| Crystal | System | Method | Remark | Result |
|---|---|---|---|---|
| fluorinated (-111) surface of monoclinic HfO<sub>2</sub> with 18.3 fluorine atoms per square nanometer | one impact of a neutral 50 eV Ar atom, 0° incidence (along the normal), aimed 0.1 Å from the top Hf atom, passing an F 1.8 Å above the top at 0.54 Å and an Hf at the top at 0.10 Å, slab temperature 0 K, depths from the uppermost host atom, positive into the slab | r2SCAN molecular dynamics | the total energy wasn't well conserved; one trajectory, not a mean | total kinetic energy of the slab atoms after 192.4 fs 9.70 eV; total kinetic energy of the slab atoms after 528 fs 6.20 eV |
| GaN(0001), with three Cl for every four top Ga atoms | one impact of a neutral 15 eV Ar atom, incident along the normal, aimed at a point 0.1 Å from the middle of the widest gap between the top atoms, on a line that passes 0.89 Å from Ga 0.1 Å below the top and 0.96 Å from N 0.7 Å below the top, slab at 0 K, depths below the host's highest atom, negative above it | r2SCAN molecular dynamics | one trajectory, not a mean | total kinetic energy of the slab atoms after 1.3 fs 0.00 eV; total kinetic energy of the slab atoms after 8.9 fs 0.00 eV; total kinetic energy of the slab atoms after 16.6 fs 0.01 eV; total kinetic energy of the slab atoms after 24.7 fs 0.14 eV; total kinetic energy of the slab atoms after 33.5 fs 0.99 eV; total kinetic energy of the slab atoms after 43.6 fs 2.60 eV |
| Si(100)-(2×1), with one Cl on each dimer atom | one impact of a neutral 25 eV Ne atom, incident along the normal, on a line that passes 1.91 Å from Si 1.2 Å below the top and 0.14 Å from Si 2.5 Å below the top, slab at 0 K, depths below the host's highest atom, negative above it | r2SCAN molecular dynamics | one trajectory, not a mean | total kinetic energy of the slab atoms after 351.2 fs 4.93 eV; total kinetic energy of the slab atoms after 393.2 fs 3.89 eV |
| bare Mo(110) | one impact of a neutral 25 eV Xe atom, incident along the normal, aimed at a point 0.1 Å from the highest Mo atom, on a line that passes 0.10 Å from Mo at the top and 1.47 Å from Mo 2.1 Å below the top, slab at 0 K, depths below the host's highest atom, negative above it | r2SCAN molecular dynamics | the total energy wasn't well conserved; one trajectory, not a mean | total kinetic energy of the slab atoms after 84.9 fs 14.15 eV; total kinetic energy of the slab atoms after 128.6 fs 7.73 eV; total kinetic energy of the slab atoms after 211.8 fs 6.58 eV; total kinetic energy of the slab atoms after 294.2 fs 12.60 eV; total kinetic energy of the slab atoms after 358.3 fs 4.32 eV; total kinetic energy of the slab atoms after 407.1 fs 5.05 eV |